DFT results

a-Si₃N₄ with an areal density of 4.3 per nm² for NH₂ and 4.3 per nm² for NH, reaction C5H9O2* + H2O → tBuCOOH + OH* at a full inhibitor layer of pivalic acid (bound by tBuCOOH + NH2* → C5H9O2* + NH3; 3.4 per nm²), surface cell area 1.16 nm², p = 10 Pa by transition-state theory on HSE06-D3(BJ)//r²SCAN+rVV10 (remark: r2SCAN+rVV10 missed its lab check on layers' densities and losses; a higher saddle may lie on the way; its edge-sharing tetrahedra may be unusually reactive; one patch of a glass that a learned potential made; the slab has a lower form) → Arrhenius activation energy of the surface reaction starting from the adsorbed state at 250 °C 1.01 eV, log k (base 10, k in s⁻¹) for the surface reaction from the adsorbed state at 250 °C 1.6, log10 of the backward rate constant (s⁻¹) at 250 °C -4.1, log10 of the reactive uptake coefficient at 250 °C -12.5